{"compound": "atomic H adsorbed on Si-terminated CoSi2(111) precovered with 2.0 Co(Cp) per nm²", "system": "1.49 nm² of surface per periodic cell", "method": "rev-vdW-DF2", "shortest bond from adsorbate H to surface Co [Å]": 1.60, "shortest bond from adsorbate H to surface Si [Å]": 1.76}
{"compound": "freestanding (100)-oriented cubic Fm-3m HfO2 thin film with a thickness of 4 cation layers", "system": "nothing adsorbed on either face", "method": "one-shot HSE06 on r2SCAN+rVV10 orbitals and geometries", "remark": "not checked against measurements; the film left that phase as it relaxed, and what it became depends on the search; the k-mesh can miss a band edge", "ionisation energy (mean of both faces) [eV]": 8.38, "electron affinity (mean of both faces) [eV]": 2.88, "calculated band gap (counting any surface states) [eV]": 5.49}
{"compound": "amorphous SiO2 with 4.1 OH/nm²", "system": "reaction O-H* + O-InMe2* → (O)2InMe* + CH4 (later ligand exchange; following O-H* + InMe3 → O-InMe2* + CH4; the grafted In is bonded to one O of the surface), cell cross-section 1.45 nm² parallel to the surface", "method": "rev-vdW-DF2//r2SCAN+rVV10", "remark": "not checked against measurements; includes a rearrangement after desorption; one patch of a glass that a learned potential made", "desorption energy of the gaseous product [eV]": -0.16}
{"compound": "a-InGaZnO4 (cooling rate 3 K/ps)", "system": "In atom (bonded to 5 O and 1 H; to 6 O without the defect; 1.97 Å from the defect) at an O vacancy holding one H (charge +1; as H on metal; the missing O was bonded to 2 In and 1 Zn; nearest metals Zn at 2.1 Å, In at 2.1 Å, In at 2.1 Å, Ga at 3.0 Å and Zn at 3.5 Å)", "method": "HSE06 on r2SCAN geometries", "remark": "such values missed their lab check, which had only other elements; a learned potential made the glass; the sign means little, as η is near 1", "quadrupole coupling C_Q of ¹¹⁵In [MHz]": -211}
{"compound": "H3O⁺-assisted cleavage of the Si–O bond by H3PO4 in water for the Si(OH)2F-OSiH3 cluster model of SiO2", "system": "3 additional explicit water molecules, 1 M preassociated etchant, associative pathway", "method": "PBE0-D3(BJ)/SMD//B3LYP-D4", "remark": "this method missed its lab check", "Gibbs energy of the reactant complex relative to the separated reactants (25 °C) [kJ/mol]": 17.1, "Gibbs energy of the first transition state relative to the separated reactants (Si-O forms, 25 °C) [kJ/mol]": 42.2, "Gibbs energy of the first intermediate relative to the separated reactants (adduct, 25 °C) [kJ/mol]": 22.3, "Gibbs energy of the second intermediate relative to the separated reactants (adduct, 25 °C) [kJ/mol]": 60.1, "Gibbs energy of the product complex relative to the separated reactants (25 °C) [kJ/mol]": 21.2}
{"compound": "product complex of the gas-phase ligand exchange WOCl4 + Al(N(CH3)2)3 → WO(N(CH3)2)Cl3 + Al(N(CH3)2)2Cl", "system": "singlet spin state", "method": "ωB97X-D3(BJ)", "W-Cl distance (bond that the reaction breaks) [Å]": 2.69, "W-Cl Mayer bond order (bond that the reaction breaks)": 0.42, "Al-N distance (bond that the reaction breaks) [Å]": 3.63, "Al-N Mayer bond order (bond that the reaction breaks)": 0.00, "W-N distance (bond that the reaction forms) [Å]": 1.92, "W-N Mayer bond order (bond that the reaction forms)": 1.36}
{"compound": "aqueous-phase deprotonation step [NbOCl2(OH)(H2O)2] → [NbOCl2(OH)2(H2O)]⁻ + H⁺", "method": "DLPNO-CCSD(T)/CBS//B3LYP-D4 plus ωB97M-V/SMD solvation with no outer waters and a literature proton hydration energy", "remark": "the same calculation in ωB97M-V/SMD missed its lab check; the method's mean absolute error on like measurements is 4.4 log units", "pKa at 25 °C": 3.0}
{"compound": "ZrN", "space_group": "Fm-3m", "system": "Cl bound to the Zr vacancy, Cl coordination: 6 N + 4 Zr", "method": "PBEsol on rescaled r2SCAN geometries", "remark": "not checked against measurements; the small cell strains the interstitial, raising its energy", "binding energy of interstitial Cl to the vacancy (positive if they attract, without zero-point energy) [eV]": 3.55, "binding energy of interstitial Cl to the vacancy (positive if they attract, with zero-point energy from r2SCAN) [eV]": 3.57}